HgZn3STe3 (P3m1), +1.6% biaxial strain in the (10-10) plane
functional: MACE-MPA-0 (machine-learned potential)
remark: without LO-TO splitting
highest Γ-point phonon frequency: 263 cm^-1

CsLuCdBr$_{6}$ (P312)
functional: DFT-r2SCAN
average electron effective mass: 0.65 m_e

ordered Cd$_{0.2}$Mg$_{0.8}$S$_{0.4}$Se$_{0.6}$ (Imm2)
functional: HSE12s+SOC
theoretical direct gap E$_{g}$,dir: 3.013 eV

TaV2Ru3Co3Pt3 (P-1)
functional: PET-OMat-S (machine-learned potential)
isotropic shear modulus μ (Hill approximation): 147.9 GPa
polycrystalline Young's modulus (Hill): 366.9 GPa
highest phonon frequency at q = 0 for the cell used in the calculation: 254.0 cm^-1
energy relative to the composition-weighted average of VRuCoPt and TaRuCoPt in their Pmmm forms: 12.79 meV atom⁻¹
VRH Poisson's ratio: 0.240
polycrystalline longitudinal sound velocity: 5.604 km/s